Calculated properties

1. gas-phase reaction Sn(NEtMe)2 → Sn(NEtMe) + NEtMe: ωB97M(2)//PBE0-D3(BJ) (remark: not checked against measurements) bond dissociation energy at 298 K (as an enthalpy) 257.2 kJ mol⁻¹
2. Si(001)-2×1 with all other surface sites capped by H, band of the Ge-H stretch of GeH bonded to Ge and two Si (one mode per cell) at the reacting site after the step SiH3CH3(g) → SiH2CH3* + H* (at the two atoms of one dimer (bare Ge and bare Ge)), simulation cell of 2.4 nm²: r2SCAN+rVV10 (remark: the product may have lower forms) bond length averaged over the stretching bonds 1.539 Å, longitudinal Cartesian force constant between the bonded atoms 15.1 eV/Å²
3. HBr adsorbed on a bare Si0.5Ge0.5(100) slab, p(2×2), dimers buckled, coverage 0.82 × 10¹⁴ cm⁻², molecular state: r2SCAN+rVV10 (remark: this method missed its lab check; one random arrangement of the alloy; at best metastable, as a reacted form is lower in r2SCAN+rVV10) adsorbate binding energy Eb (more negative = stronger binding) -0.38 eV
4. CH3* on Ir(111): detailed balance with unit sticking on r2SCAN+rVV10//rev-vdW-DF2 (remark: the same calculation in rev-vdW-DF2 missed its lab check on binding energies) log10(kd/s⁻¹) for desorption at 200 °C -6.0, log10(kd/s⁻¹) for desorption at 300 °C -2.2, log10(kd/s⁻¹) for desorption at 400 °C 0.4
5. β-Ga2O3 (C2/m), C at the O position paired with Ti at the Ga position, lowest-energy structure taken separately for each charge: hybrid DFT (HSE06) (remark: its two charges lie on unlike sites or axes; not checked against measurements) (+/−) level relative to the valence band maximum 3.24 eV, pressure coefficient of ε(+1/-1) − EV 12 meV/GPa, d[EC − ε(+1/-1)]/dP 34 meV/GPa
6. corundum (Al2O3), N at the O position paired with N at the O position, charge -1, spin 1/2, about C1 symmetry, nucleus: Al with 5 O at 1.86 to 2.01 Å and 1 N at 1.87 Å, 1.87 Å from the atom with the most spin: hybrid DFT (HSE06) (remark: the isotropic part lacks core polarization) isotropic component of the aluminum-27 hyperfine interaction -18.8 MHz, axial hyperfine coupling constant b of ²⁷Al with A∥ = a + 2b 1.16 MHz
7. β-Si3N4 (P63/m), Mg on Si's site, charge -1, spin 1/2, about Cs symmetry, nucleus: Si with 4 N at 1.73 Å, 4.17 Å from the atom with the most spin, mean of 2 alike: r2SCAN on HSE06 geometries spin-up minus spin-down electron count in the atom's Voronoi cell 0.000 electrons
8. low-density a-InGaZnO4 (ρ = 5.53 g/cm³), O atom (bonded to 3 In at 2.05 to 2.11 Å), pristine structure from quench run 3: DFT (r2SCAN) (remark: such values missed their lab check; a learned potential made the glass) ¹⁷O quadrupolar coupling constant C_Q 5.06 MHz, asymmetry parameter of the nuclear quadrupole interaction 0.17
9. gaseous W(OH)6: PBE0-D3(BJ) electric dipole moment 1.81 D, highest occupied molecular orbital (HOMO) energy -8.84 eV, theoretical HOMO-LUMO energy gap 6.25 eV, zero-point energy (ZPE) 221.2 kJ mol⁻¹, S° at T = 298 K 410 J/(mol K), strongest IR band position (harmonic) 668 cm^-1
10. fluorinated (110) surface of rutile SnO2 bearing 4.7 terminal and 4.7 bridging F atoms per nm², following uptake of 4.7 HF molecules per nm², removal of one surface atom as H2O(g), cell area 1.29 nm²: r2SCAN+rVV10 (remark: not checked against measurements; a rebuilt layer, which a real surface needn't reach; an upper bound; sensitive to the slab's thickness) ΔE_rem (minimum over sites found, any ligands supplied by the surface) 1.04 eV
11. SiHF-Si + HO2⁻ reaction (aqueous Si-Si oxidation, Si(100) modeled as an edge of the H-terminated Si10 cage), explicit solvation by 3 extra waters, 1 molar etchant, oxidation in more than one elementary step: ωB97M-V/SMD//B3LYP-D4 (remark: this method missed its lab check) reactant complex (RC) electronic energy relative to infinitely separated reactants -24.3 kJ mol⁻¹, electronic energy of the intermediate adduct with respect to the isolated reactants -101.9 kJ mol⁻¹, electronic energy of the second transition state relative to the separated reactants (Si-O forms, Si-Si breaks, O-O breaks and H transfer) -72.3 kJ/mol, relative electronic energy of the product complex (separated reactants set to zero) -605.7 kJ mol⁻¹
12. 4H-SiC (P63mc), Hf on Si's site, 4H polytype, quasi-cubic (k) Si site, neutral, averaged over directions: PBEsol (partly with r2SCAN force constants) + T-matrix and Boltzmann transport (remark: the same calculation in r2SCAN missed its lab check; from a small supercell, whose images affect the defect strongly) lattice thermal conductivity (LTC) with 1 × 10^17 defects/cm^3 at T = 300 K 418 W/(m K), phonon heat conductivity for 1 × 10¹⁸ defects per cubic centimetre at 300 K 381 W/(m K), 300 K lattice thermal conductivity at a defect density of 1E19 cm-3 278 W/(m K), lattice contribution to the thermal conductivity at 300 K with 1 × 10²⁰ defects per cm³ 127 W/(m K)
13. m-phase ZrO2 (P21/c) containing scandium at 12.5% and tantalum at 12.5% of all cations, fully relaxed Zr24Sc4Ta4O64 supercell, one special quasi-random structure: DFT (LDA) (remark: not checked against measurements) smallest of the three pseudocubic lattice parameters 5.051 Å, median of the three pseudocubic lattice parameters 5.151 Å, longest pseudocubic lattice constant 5.208 Å
14. the reaction MoO(N(CH3)2)* → MoO* + N(CH3)2* on Mo(321): RPBE//rev-vdW-DF2 Ea from the adsorbed reactant 0.60 eV
15. electron-induced fragmentation of gas-phase ZrF into F⁺, a neutral zirconium atom and 2 outgoing electrons: ωB97M-V//ωB97X-D3(BJ) (remark: not checked against measurements; a ground state's spin is unsure; an atom's spin-orbit lowering may be too small) Eth (thermochemical, 0 K) 23.79 eV
16. Si (Fd-3m) with Te on 1.56% of the Si sites (7.7×10²⁰ cm⁻³), periodic array of neutral dopants, at the undoped r2SCAN lattice, no spin-orbit coupling: HSE06 on r2SCAN geometries (remark: this method missed its lab check) electron effective mass from the plasma frequency (undoped host, rigid bands, same n) 0.359 m0, unscreened plasma energy of the undoped host in the rigid-band approximation at the same electron concentration 2.44 eV
17. a single W adatom on Cu(110): transition-state theory on RPBE with r2SCAN+rVV10's prefactor (remark: the same calculation in r2SCAN+rVV10 missed its lab check on barriers; the adatom is metastable, as it's lower once it enters or rearranges the surface; functionals disagree on its spin) surface-diffusion hop rate per path, second-lowest-barrier direction, 25 °C 1.5e-15 s⁻¹, surface-diffusion hop rate per path, second-lowest-barrier direction, 100 °C 4.7e-10 s⁻¹, surface-diffusion hop rate per path, second-lowest-barrier direction, 250 °C 0.00086 s⁻¹, surface-diffusion hop rate per path, second-lowest-barrier direction, 400 °C 2.6 s⁻¹
18. amorphous HfO2 with 6.7 OH/nm², bis(ethylcyclopentadienyl)ruthenium adsorbed on a full inhibitor layer of (dimethylamino)trimethylsilane (bound by SiMe3(NMe2) + H* → SiC3H9* + C2H7N; 2.5 per nm²), less one molecule per cell,, supercell area of 1.19 nm²: transition-state theory on ωB97M-V//r2SCAN+rVV10 (remark: not checked against measurements; one patch of a glass that a learned potential made; with estimated vibrations) Arrhenius E_des for intact molecular desorption at 250 °C 1.11 eV, common logarithm of k_des in s⁻¹ for the molecularly adsorbed species leaving intact at 150 °C 5.0, common logarithm of k_des in s⁻¹ for the molecularly adsorbed species leaving intact at 250 °C 7.5, common logarithm of k_des in s⁻¹ for the molecularly adsorbed species leaving intact at 350 °C 9.2
19. Si2Ta (P6_422), (10-11) facet, outer planes as cut: Ta/TaSi/Si/Si at depths of 0.0/0.6/1.1/1.7 Å: RPBE//rev-vdW-DF2 (remark: not checked against measurements) E_vac − EF 3.52 eV; vs measured: Si2Ta (P6222): work function = 4.71 eV (298 K)
20. formation of [ScCl2(H2O)5]⁺ from [ScCl(H2O)7]²⁺ and Cl⁻ in aqueous solution with release of 2 H2O: PBE0-D3(BJ)/SMD//B3LYP-D4 with no outer waters (remark: the same calculation in ωB97M-V/SMD missed its lab check; the method's mean absolute error on like measurements is 8.8 log units) log K for binding at 25 °C 10.0
21. an extra Cu atom in amorphous SiO2 of low density, charge -1, Fermi level at mid-gap, mean over cells' lowest sites: DD-PBE0 on r2SCAN geometries (remark: not checked against measurements; the glass is a bond-switching model) solution energy with a gas-phase Cu atom as reference 2.57 eV
22. gaseous IrCl3(NH2), name: amidotrichloroiridium: CCSD(T)//ωB97X-D3(BJ) (remark: not checked against measurements; a ground state's spin is unsure) adiabatic electron affinity Eea 3.81 eV, vertical electron detachment energy of the anion 4.08 eV
23. In-doped wurtzite ZnO with In on 4.17% of cation sites and charge-compensating vacancies on 2.08% of cation sites, fully relaxed Zn45In2O48 supercell, one special quasi-random structure: r2SCAN+rVV10 effective coordination number of zinc 4.0, average bond distance of Zn to its bonded neighbors 1.967 Å, effective coordination number of indium 4.0, average bond distance of In to its bonded neighbors 2.066 Å, effective coordination number of oxygen 3.9, average bond distance of O to its bonded neighbors 1.970 Å
24. amorphous oxide with a metal composition of In:Ga:Zn = 1:4:1, Ga atom (bonded to 4 O; 3.53 Å from the defect) at an O vacancy holding two H (charge 0; as two H on metals; the missing O was bonded to 3 Ga; nearest metals Ga at 1.8 Å, Ga at 2.0 Å, Ga at 2.4 Å, Ga at 2.8 Å and Zn at 3.2 Å): DFT (r2SCAN) (remark: such values missed their lab check; a learned potential made the glass) NQCC C_Q for Ga-71 24.3 MHz, asymmetry parameter of the nuclear quadrupole interaction 0.61